DFT results

claudetite II (As2O3), (010) surface; the study of adsorption in HSE06 (starting from r2SCAN+U's structures); adsorption energy E_ads of CO calculated with the HSE06 hybrid functional 0.02 eV
MgZn7Se8 (F-43m), (110) surface; the study of adsorption in HSE06 (starting from r2SCAN's structures) (remark: on one of two sides that nearly tie); adsorption energy E_ads of CO calculated with the HSE06 hybrid functional -0.40 eV
Mg2CdTeSe2 (Cmc21), (110) surface; the study of adsorption in HSE06 (starting from r2SCAN+rVV10's structures); adsorption energy E_ads of CO calculated with the HSE06 hybrid functional -0.37 eV
Bi2Se3(001) slab (C2/m); the study of adsorption in HSE06 (starting from r2SCAN+rVV10's structures); adsorption energy E_ads of CO calculated with the HSE06 hybrid functional 0.02 eV